Crystal; Space group; System; Functional; Result
Co₉AgCu₂; C2/m; manganese incorporated on the copper sublattice, 1 of 8 replaced; r2SCAN meta-GGA; "a 5.197 angstrom; lattice parameter b 5.197 angstrom; lattice constant c 10.66 angstrom; average distance from the dopant site to its 12 nearest neighbors 2.545 angstrom; atomic volume change ΔΩ/Ω0 0.338 %"
L12 Fe₃Ga; -; zinc incorporated on the iron sublattice, 1 of 24 replaced; DFT (PBEsol); "a 3.603 angstrom; average distance from the dopant site to its 12 nearest neighbors 2.572 angstrom; atomic volume change ΔΩ/Ω0 0.405 %"